MgFeIr (space group Imma), (101) surface; r²SCAN; work function: 3.42 eV
Y2Ni3Zn (space group R-3m); r²SCAN; formation energy: -0.35 eV/atom
ordered GaSb0.75As0.25 (space group I-42m), H interstitial defect (H_{i}); the study of a defect (r²SCAN+rVV10, against HSE06's band edges); defect's formation energy in mid-gap, under the growth that favours it: 2.10 eV
In2Se5 (space group C2); HSE06; calculated band gap: 1.94 eV
SrEuO2 (space group R-3m); r²SCAN (remark: the magnetic order is undecided); magnetic moment: 1.75 μB/atom
Ag2CdSiSe2S2 (space group C2); G0W0 from r²SCAN (with r²SCAN's spin-orbit coupling added); calculated least direct gap by G0W0 with spin-orbit coupling: 1.99 eV; calculated excess of the least direct gap over the band gap by G0W0 with spin-orbit coupling: 0.11 eV
Ca2Au2Bi (space group Cmmm), (111) slab; r²SCAN+rVV10; work function: 3.48 eV
Mg4Te3Se (space group P-4m2), start: r²SCAN; GW (G0W0 from r²SCAN); calculated band gap: 3.94 eV
NbSbO4 (space group Pna2_1); r²SCAN; formation energy: -2.30 eV/atom
CoC2N4H2 (space group Pnnm); HSE06; calculated band gap: 3.25 eV
ZnHf4N3 (space group P6_3/mmc); r²SCAN; bulk modulus: 198 GPa
MgB4 (space group Pnma); HSE06; calculated least direct gap: 1.08 eV